Simulation summary

Compound	Symmetry	System	Functional	Remark	Result
iron aluminum fluoride FeAl2F9	P-3m1	+2% (0001) biaxial strain, out-of-plane dimension fixed	DFT (PBE)	doubtful	energy relative to the unstrained cell 7.155 meV/atom
GaAlAsSb	P3m1	+2% biaxial strain in the (0001) plane	PBE+D3(BJ)	-	energy relative to the unstrained cell 8.459 meV/atom; mean in-plane stress, positive in tension 2.604 GPa
ordered Hf0.5Ti1.5N	Pmn21	+2.4% (001) biaxial strain	PET-OMAD-S (machine-learned potential)	-	energy relative to the unstrained cell 11.12 meV/atom; mean in-plane stress, positive in tension 6.353 GPa
AlAs4B3	P-43m	-4.5% (001) biaxial strain	MACE-MPA-0 (machine-learned potential)	-	energy relative to the unstrained cell 29.23 meV/atom; mean in-plane stress, positive in tension -6.757 GPa